First-principles data

At the DFT-HSE06 level, tetragonal Zr3V2Zn [P4/mmm, No. 123] (constrained to the Zr3Ti2Zn lattice) shows a lowest optical phonon frequency at Γ (imaginary shown as negative) of -46.64 cm-1.
According to PET-OMAD-S+D3(BJ) (machine-learned potential), hexagonal ordered W0.25Mo0.75Se2 [P-6m2, No. 187] (-1.5% strain applied along the [11-20] axis) has a lowest optical phonon frequency at Γ (imaginary shown as negative) of 21.21 cm-1.